- m-hafnium(IV) oxide, Si–vacancy complex (Si_Hf–V_O), 3-fold Hf-coordinated O site, mean distance 2.08 Å, total magnetic moment 0 μB for q = 0 and 1 μB for q = -1: DD-r2SCAN (remark: the host also self-traps holes; such values missed their lab check) classical (Franck-Condon) emission energy for radiative hole capture at charge -1 3.75 eV
- sapphire (aluminum(III) oxide), substitutional Bi impurity at the Al site, net spin moment: 1 μB for charge +1, 0 μB for charge 0: HISS (remark: such values missed their lab check) Eem^vert (e⁻ capture, initial q = +1) 4.74 eV, vertical photoionisation energy for electron release from charge state 0 7.36 eV, classical (Franck-Condon) emission energy for radiative hole capture at charge 0 2.09 eV, optical ionization energy (vertical) for hole detrapping from charge +1 4.70 eV